First-principles data

At the r²SCAN level, MgCrSe₂ in P4/mmm shows a formation energy from the elements of -1.1 eV atom⁻¹.
According to r²SCAN, La4Rh7As6 in Im-3m has a Rh–As nearest-neighbor distance of 2.62 Å and a La–Rh nearest-neighbor distance of 3.05 Å.
At the HSE06 level, RbMnThS₃ in Cmcm shows a calculated spin-resolved band gap (one channel) of 3.00 eV.
At the r²SCAN level, LaCoSi₂ in R3̄m shows a ρλ product along the least favorable axis of 42.5 ×10⁻¹⁶ Ω m².
According to r²SCAN, LaRuRh2B in P4/mmm has a real dielectric function ε1(633 nm) of 8.8 and an imaginary part of the dielectric constant at a wavelength of 633 nm of 17.
According to r²SCAN+rVV10, C₁₃H₂₃BN₂ in P2₁ has a rigidity modulus of 6.9 GPa, a modulus of elasticity of 17.5 GPa, a Poisson's ratio of 0.28, a density of 1.25 g/cm³, a modulus of hydrostatic compression of 12.8 GPa and an elastic anisotropy (universal index) of 0.69.
At the r²SCAN+rVV10 level, CaInAs in P4/nmm shows a B0 of 42 GPa.
At the r²SCAN shifted to the HSE06 gap level, ZrSnSi₂O₇ in C2 shows a direct absorption onset at α = 1 μm⁻¹ of 4.24 eV, a calculated energy difference ΔE (absorption onset minus band gap) of 0.02 eV, a direct absorption onset at α = 10 μm⁻¹ of 4.57 eV, an α at 589 nm (direct transitions only) of 0.00 per μm and an ideal PCE at 0.5 μm absorber thickness (direct transitions only) of 0.0 %.
At the r²SCAN level, ZrRhPd in Cmmm shows a reflectance at 450 nm of 55 %, a reflectance at 550 nm of 53 %, a reflectance at 633 nm of 54 % and a reflectance at 650 nm of 54 %.
At the r²SCAN+rVV10 level, K2MnS2 in Ibam shows a per-atom electron population of the occupied K(3p) states of 6.0, an occupied K 3p band center relative to the valence band maximum of -13.71 eV, a per-atom electron population of the occupied Mn(3d) states of 5.5, an occupied Mn 3d band center relative to the valence band maximum of -2.12 eV, a per-atom electron population of the occupied S(3p) states of 5.2 and an occupied S 3p band center relative to the valence band maximum of -2.07 eV.
According to r²SCAN+U shifted to the HSE06 gap, SrMnF₄ in I4₁/a has a static refractive index n(0) of 1.48, an ion-clamped dielectric constant of 2.19, an optical constant n at 589 nm of 1.49, an optical birefringence (λ → ∞) of 0.003, a birefringence at 589 nm of 0.003 and a V-number of 86.
At the r²SCAN level, Y₆Co₂Cu in Immm shows an average volume per atom of 24 Å3/atom.